Al₂GaIn₃P₃Sb₃ [Pmm2, orthorhombic] by TM -> ΔE_mix vs. Pmm2 GaAl₅P₃Sb₃ and Pmm2 GaIn₅P₃Sb₃ 1.789 meV/atom